Simulation summary

HSE run on Rb3NbO4 (I-42m) finished: C33 = 38.39 GPa, C44 = 11.84 GPa, VRH Poisson's ratio = 0.359, longitudinal wave speed c_L in a polycrystal = 3.486 km s⁻¹, polycrystalline transverse sound velocity = 1.636 km s⁻¹, θ_D from elastic constants = 188.6 K
GGA-PBEsol run on hexagonal Sc₄GaC₂Pb (P6̄m2, #187) finished: C33 = 185.9 GPa, C44 = 52.95 GPa, VRH Poisson's ratio = 0.225, longitudinal wave speed c_L in a polycrystal = 5.622 km s⁻¹, polycrystalline transverse sound velocity = 3.350 km s⁻¹, θ_D from elastic constants = 424.9 K
WC run on hexagonal strontium lithium phosphide SrLiP (P6₃/mmc, #194), constrained to the SrLiAs lattice finished: C33 = 61.62 GPa, C44 = 34.77 GPa, VRH Poisson's ratio = 0.146, longitudinal wave speed c_L in a polycrystal = 5.190 km s⁻¹, polycrystalline transverse sound velocity = 3.342 km s⁻¹, θ_D from elastic constants = 382.4 K
GGA-PBEsol run on tetragonal RbNaPo (P4/nmm, #129) finished: C33 = 23.81 GPa, C44 = 6.69 GPa, median optical transition energy = 4.037 eV, VRH Poisson's ratio = 0.286, longitudinal wave speed c_L in a polycrystal = 2.400 km s⁻¹, polycrystalline transverse sound velocity = 1.314 km s⁻¹